Simulation summary

| compound | space group | functional | result |
|---|---|---|---|
| CaWO4·2H2O | C2/c | r2SCAN+rVV10 | mean atoms-in-molecules (AIM) basin volume for Ca 12.0 Å³; mean atoms-in-molecules (AIM) basin volume for W 11.5 Å³; mean atoms-in-molecules (AIM) basin volume for O 18.1 Å³; mean atoms-in-molecules (AIM) basin volume for H 1.7 Å³ |
| CdGeBi2 | I-42d | r2SCAN+rVV10 | plasma frequency 1.01 eV; v_F,rms 4.49 ×10⁵ m/s; bulk resistivity × electron mean free path 228 ×10⁻¹⁶ Ω m²; smallest principal plasma frequency 1.00 eV; max. plasma freq. 1.02 eV; resistivity × MFP along the best axis 223 ×10⁻¹⁶ Ω m² |
| CaCu5-type Fe5Y | P6/mmm | r²SCAN | μ_0M_s 1.58 T; spin polarization at E_F -65 % |
| Al4Pd3MgY2 | P-4m2 | r²SCAN | Y 4d orbital occupancy per atom 2.0; occupied Y 4d band center relative to the Fermi level -2.09 eV; Pd 4d orbital occupancy per atom 9.3; occupied Pd 4d band center relative to the Fermi level -3.71 eV; Al 3p orbital occupancy per atom 2.4; occupied Al 3p band center relative to the Fermi level -2.64 eV |
| C24H22Cl6N6O4Zn | C2 | r2SCAN+rVV10 | formation energy -0.20 eV/atom |
| Al4CuPt | P4/mmm | r²SCAN | elastic constant C11 190 GPa; elastic constant C12 73.3 GPa; elastic constant C13 93.7 GPa; elastic constant C33 186 GPa; elastic constant C44 59.9 GPa; elastic constant C66 45.6 GPa |
| Y3TaO7 | P-1 | r2SCAN shifted to the HSE06 gap | 589 nm refractive index for polarization 38° off the c-axis 2.00; refractive index n at 48° from [100] (λ = 589 nm) 2.01; n(589 nm) at 30° from the b axis 2.05 |
| Zn3Co5 | Cmmm | r²SCAN | plasma frequency 5.34 eV; v_F,rms 5.35 ×10⁵ m/s; bulk resistivity × electron mean free path 12.5 ×10⁻¹⁶ Ω m²; smallest principal plasma frequency 4.84 eV; max. plasma freq. 5.90 eV; resistivity × MFP along the best axis 11.3 ×10⁻¹⁶ Ω m² |